ZrTi2Ni4As4 [Pm, no. 6] was studied in DFT (r2SCAN), where its electron occupation of the 4s subshell per arsenic atom equals 1.6, its band center ε_4s − E_F of occupied As states equals -12.24 eV, its electron occupation of the 4p subshell per arsenic atom equals 3.8 and its band center ε_4p − E_F of occupied As states equals -4.46 eV.
HfZr2Ni2Pd2As4 [Pm, no. 6] was studied in DFT (r2SCAN), where its electron occupation of the 4d subshell per palladium atom equals 9.2, its band center ε_4d − E_F of occupied Pd states equals -3.79 eV, its electron occupation of the 4s subshell per arsenic atom equals 1.5, its band center ε_4s − E_F of occupied As states equals -12.18 eV, its electron occupation of the 4p subshell per arsenic atom equals 3.8 and its band center ε_4p − E_F of occupied As states equals -4.28 eV.